DFT results

formula	system	theory	remark	result
amorphous HfO2 with 6.7×10¹⁴ OH/cm²	reaction O-H* + HfCl4 → O-HfCl3* + HCl at a full inhibitor layer of pivalic acid (bound by tBuCOOH + OH* → C5H9O2* + H2O; 3.3 per nm²), 1.19 nm² supercell, gas pressure 10 Pa	transition-state theory on HSE06-D3(BJ)//r²SCAN+rVV10	not checked against measurements; one patch of a glass that a learned potential made; the inhibitors move aside, over an unknown barrier; with estimated vibrations	Arrhenius activation energy for desorption of the gaseous product at 250 °C 0.73 eV; log10 of the first-order rate constant for desorption of the gaseous product in s⁻¹ at 250 °C 7.2
pristine Ru(0001)	reaction MoO2(acac)2 → MoO(acac)2* + O* (MoO2(acac)2 = bis(acetylacetonato)dioxomolybdenum), 1.57 nm² surface unit cell	RPBE//r²SCAN+rVV10	r2SCAN+rVV10 missed its lab check on barriers; an unconfirmed saddle	saddle-point energy relative to the isolated reactants 0.39 eV
wurtzite CoO(0001) with 5.7 bridging OH per nm² (a model of cobalt's native oxide), carrying the product of O-H* + Mo(NMe2)4 → O-Mo(NMe2)3* + HNMe2	reaction Mo(NMe2)3* + H2 → MoH(NMe2)2* + HNMe2, 1.40 nm² cell	rev-vdW-DF2//r²SCAN+rVV10	not checked against measurements; a higher saddle may lie on the way; the precursor's own reaction is doubtful; the reference surface relaxed to a lower form; this method nearly closes the oxide's gap	ΔE‡ (from the adsorbed state) 0.58 eV; saddle-point energy relative to the isolated reactants 0.50 eV
pristine Cu(111)	reaction [C5H7N2]* + Ru(tmm)(CO)3 → [C5H7N2]Ru(tmm)(CO)2* + CO (Ru(tmm)(CO)3 = tricarbonyl(trimethylenemethane)ruthenium) at a full inhibitor layer of 1,3-dimethylimidazol-2-ylidene (bound by IMe → C5H7N2* + ½ H2; 3.4 per nm²), less one molecule per cell,, 1.48 nm² supercell, gas pressure 10 Pa	transition-state theory on rev-vdW-DF2//r²SCAN+rVV10	not checked against measurements; from a constrained structure, not a true saddle; the final products' energy is unknown; with estimated vibrations	common logarithm of the net per-site reaction rate in s⁻¹ at 150 °C, competition from other reactions ignored -35.9; common logarithm of the net per-site reaction rate in s⁻¹ at 250 °C, competition from other reactions ignored -29.3; common logarithm of the net per-site reaction rate in s⁻¹ at 350 °C, competition from other reactions ignored -24.7
hydroxylated monoclinic ZrO2(-111) with 4.5 bridging OH nm⁻²	reaction MoCl5 → MoCl4* + Cl* at a full inhibitor layer of trimethoxy(propyl)silane (bound by Si(nPr)(OMe)3 + H* → SiC5H13O2* + CH4O; 2.3 per nm²), less one molecule per cell,, 1.33 nm² supercell, gas pressure 10 Pa	transition-state theory on r²SCAN+rVV10	not checked against measurements; from a constrained structure, not a true saddle; in the adsorbed product the ligand only bridges to the surface; no saddle was found; other bonds change too; with estimated vibrations	common logarithm of the net per-site reaction rate in s⁻¹ at 250 °C, competition from other reactions ignored 4.1; common logarithm of the net per-site reaction rate in s⁻¹ at 400 °C, competition from other reactions ignored 4.1; common logarithm of the net per-site reaction rate in s⁻¹ at 550 °C, competition from other reactions ignored 3.9
amorphous Al2O3 with 7.2 OH per nm²	reaction O-H* + AlMe2(OiPr) → O-AlMe2* + iPrOH (AlMe2(OiPr) = isopropoxodimethylaluminium) at a full inhibitor layer of aniline (bound by aniline + OH* → C6H6N* + H2O; 4.5 per nm²), less one molecule per cell,, 1.11 nm² cell, gas at 10 Pa	transition-state theory on optB88-vdW//r²SCAN+rVV10	not checked against measurements; from a constrained structure, not a true saddle; one patch of a glass that a learned potential made; the slab has a lower form; the top may be a constrained point on the way into the layer; with estimated vibrations	common logarithm of the net per-site reaction rate in s⁻¹ at 150 °C, competition from other reactions ignored -7.8; common logarithm of the net per-site reaction rate in s⁻¹ at 250 °C, competition from other reactions ignored -7.4; common logarithm of the net per-site reaction rate in s⁻¹ at 350 °C, competition from other reactions ignored -7.2
clean TiN (100) facet	reaction RuCpEt(CO)2 → Ru(C5H5)Et(CO)* + CO* (RuCpEt(CO)2 = dicarbonyl(cyclopentadienyl)(ethyl)ruthenium) at a full inhibitor layer of acetic acid (bound by AcOH → C2H3O2* + ½ H2; 5.6 per nm²), 1.78 nm² surface unit cell	rev-vdW-DF2//r²SCAN+rVV10	not checked against measurements; an unconfirmed saddle	saddle-point energy relative to the isolated reactants 2.02 eV; ΔE‡ (from the adsorbed state) 2.38 eV; inhibitor-induced shift in transition-state energy (inhibited minus uninhibited surface, each at its best site) 2.21 eV
pristine Pt(111)	HfCl4 adsorbed on a full inhibitor layer of butylphosphonic acid (bound by BuPO3H2 → PC4H10O3* + ½ H2; 4.8 per nm²), 1.67 nm² surface unit cell	transition-state theory on rev-vdW-DF2//r²SCAN+rVV10	not checked against measurements; with estimated vibrations	Arrhenius parameter Ea of molecular desorption at 250 °C 0.65 eV; lg(k_des/s⁻¹), molecular desorption, T = 150 °C 9.4; lg(k_des/s⁻¹), molecular desorption, T = 250 °C 10.9; lg(k_des/s⁻¹), molecular desorption, T = 350 °C 11.9